First-principles data

formula & system & functional & remark & result \\
\hline
α-cristobalite-type SiO2(101) with a surface OCH3 concentration of 4.9 × 10¹⁸ m⁻² & C atom (in C2H6Ga; bonded to 3 H and Ga; one of 2 alike) of reacted GaMe3 (split into C2H6Ga (on O) and C2H6 (with CH3 from the slab, with no bond to the surface)), θ = 0.61 nm⁻² & HSE06 ΔSCF on r2SCAN+rVV10 geometries & its lab check passed, but had no case like this; other products may be lower & C 1s core-level binding energy (CLBE, from the surface's pre-adsorption vacuum level, aligned to one measured peak) 288.27 eV \\
Ru(0001)-(1×1)-H with H in all fcc hollows & C atom (in a molecule with no bond to the surface; bonded to 2 H, N and C; one of 2 alike) of intact adsorbed trimethyl(pyrrolidino)silane, θ = 0.99 nm⁻² & RPBE ΔSCF on r2SCAN+rVV10 geometries & its lab check passed, but had no case like this; the hole is probably overscreened in this small cell & C 1s binding energy (referenced to the Fermi level, calibrated to one measured line) 285.03 eV \\
bare (001) surface of monoclinic HfO2 & C atom (bonded to 2 C and F) of intact adsorbed hexafluorobutadiene, θ = 0.95 nm⁻² & r2SCAN ΔSCF on r2SCAN+rVV10 geometries & its lab check passed, but had no case like this; the surface is metastable, as it has a lower form; at best metastable, as a reacted form is lower; a bond of the surface opens & C 1s core-level binding energy (CLBE, from the surface's pre-adsorption vacuum level, aligned to one measured peak) 292.83 eV \\
hydroxylated monoclinic ZrO2(-111), with 4.5 bridging OH per nm² & C atom (in C6H16HfN2; bonded to 3 H and C; one of 2 alike) of the adsorbed product of the step O-H* + O-Hf(NEtMe)3* → (O)2Hf(NEtMe)2* + HNEtMe (earlier: Hf(NEtMe)4 binds at O-H and loses NEtMe as HNEtMe), coverage 0.75 per nm² & PBEsol ΔSCF on r2SCAN+rVV10 geometries & its lab check passed, but had no case like this; the product may have lower forms & C 1s core-level binding energy (CLBE, from the surface's pre-adsorption vacuum level, aligned to one measured peak) 289.55 eV \\